1. pristine Ru(0001), reaction Hf(NEtMe)4 → Hf(NEtMe)3* + NEtMe* (Hf(NEtMe)4 = tetrakis(ethylmethylamido)hafnium) at a full inhibitor layer of (dimethylamino)trimethylsilane (bound by SiMe3(NMe2) → SiC5H14N* + ½ H2; 1.9 per nm²), 1.57 nm² supercell: r2SCAN+rVV10 (remark: not checked against measurements; the inhibitors move aside, over an unknown barrier) energy of the adsorbed products relative to the separated reactants 0.93 eV
2. gas-phase reaction Al(CH3CH(CH3)O)(CH3)2 + cyclo[CH2SiH2CH2SiH2] → Al(CH2SiH2CH2SiH2CH3)(CH3CH(CH3)O)(CH3), second reactant: a molecular model of a carbosilane ring of two Si; surface modeled: a low-k organosilicate: transition-state theory with Eckart tunneling on PBE0-D3(BJ)//ωB97X-D3(BJ) (remark: not checked against measurements; another of the model's groups binds in the highest saddle, which may lie too low) log10(k_∞/cm³ molecule⁻¹ s⁻¹) at 100 °C -28.5, log10(k_∞/cm³ molecule⁻¹ s⁻¹) at 200 °C -26.0, log10(k_∞/cm³ molecule⁻¹ s⁻¹) at 300 °C -24.3, log10(k_∞/cm³ molecule⁻¹ s⁻¹) at 400 °C -23.1
3. low-density amorphous structure of InGaZnO₄ at 5.53 grams per cubic centimetre, In atom (bonded to 6 O; 2.72 Å from the defect) at interstitial H (charge +1; as a hydroxyl; nearest metals In at 2.7 Å, In at 2.7 Å, Ga at 2.9 Å, In at 3.6 Å and Ga at 4.0 Å): r2SCAN (remark: such values missed their lab check, which had only other elements; a learned potential made the glass) ¹¹⁵In NMR quadrupolar coupling parameter C_Q 217 MHz, asymmetry parameter of the nuclear quadrupole interaction 0.23
4. single Co adatom on one pseudomorphic layer of Zn grown on Cu(111): transition-state theory on PBEsol with r2SCAN+rVV10's prefactor (remark: not checked against measurements; the added element's arrangement is assumed; only a scale, as the barrier is under 3 kT) Γ_hop per path in the easiest direction at 25 °C 2.5e+11 s⁻¹, Γ_hop per path in the easiest direction at 100 °C 4e+11 s⁻¹, Γ_hop per path in the easiest direction at 250 °C 7e+11 s⁻¹, Γ_hop per path in the easiest direction at 400 °C 9.5e+11 s⁻¹